HSE06 gives a free-standing 2D crystal of Bi2 S3 Sb2 Te3 an ionization energy of 5.7 eV. RPBE gives a (111)-oriented slab of Ga1 Ni3 (t ≈ 8 Å, outermost Ga atoms replaced with Al) a density of states within about 0.2 eV of the Fermi level of 0.956 states/eV per atom, a spin polarisation near the Fermi level of -44.04 % and a largest spin moment on one atom of 0.292 μB. r²SCAN gives ordered Ga0.8Al0.2As(11-20) [Cm] (d_slab = 4.0 Å) a theoretical band gap of 2.0 eV. When Ga0.8Al0.2As (alloy, F-43m) is measured, the band gap is 1.7 eV (film, host layers of quantum well solar cell). Stillinger-Weber (force field) gives Zn4TeSe3 [P-43m] a volume of 24 Å³/atom. HSE06 gives a free-standing 2D crystal of Ge2 S5 Sb1 Sc1 [P3m1] (1 monolayer) a theoretical band gap of 1.2 eV. LDA gives Br5 Cl1 Cu6 [P31m] a bulk modulus of 63 GPa. PET-MAD-S 1.6+D3(BJ) (machine-learned potential) gives Be1 Hg2 Te5 Zn2 [R3m] a volume of 29 Å³/atom. Stillinger-Weber (force field) predicts that Cd2 S3 Te1 Zn2 [P3m1] has a volume of 24 Å³/atom. r²SCAN gives LaPt5 [P6/mmm] a density of states within about 0.4 eV of the Fermi level of 0.656 states/eV per atom. HSE06@PBE gives the (100) surface of HPbOBr [Pnma] (10.9 Å film) an ionization energy of 7.3 eV. LAK predicts that F6 K1 Ti1 Tl1 [P3m1] has a theoretical band gap of 4.0 eV. r2SCAN+D3(BJ) predicts that As1 Ga1 In1 P1(11-20) [R3m] (d_slab = 6.2 Å) has a surface energy of 0.9 J/m2. PBE+D3(BJ) gives a free-standing 2D crystal of 3R-moly disulfide (1 monolayer) an electron affinity of 4.1 eV. As measured, MoS2 (P63/mmc) has an electron affinity of 4 eV. r²SCAN gives Hf2 Ni3 Si4(110) [Cmce] (d_slab = 9.6 Å) a surface energy of 2.0 J/m2. r²SCAN predicts that the (001) surface of monoclinic NiP2 [C2/c] (9.7 Å film) has a surface energy of 1.8 J/m2. optB86b-vdW predicts that the (110) surface of BaPbSO6 [F-43m] (5.9 Å film) (remark: doubtful: the cells may differ in a second way, such as a distortion that only some of them made, so their differences needn't come from the stated change) has a work function of 4.2 eV.